{"compound": "FeSn2TaO8", "space_group": "Immm", "method": "PBEsol", "remark": "not the ground state", "net magnetic moment μ [μB per atom]": 0.4}
{"compound": "Zn2SbV3O8", "space_group": "R-3m", "method": "optPBE-vdW", "remark": "not the ground state", "net magnetic moment μ [μB per atom]": 0.4}